## α-calcium fluoride, complex formed by a sodium dopant on a calcium site and an oxygen dopant on a fluorine site, charge state +2, Cs symmetry
r²SCAN results
remark: the structure may be metastable in r2SCAN; the structure changed as it relaxed
d_min(O–F) at the defect (72-atom host supercell, 1 k-point): 1.413 angstrom
mean Na–F distance over 4 neighbors of the defect Na atom in a 72-site cell with one k-point: 2.137 angstrom
total spin magnetic moment: 0 μB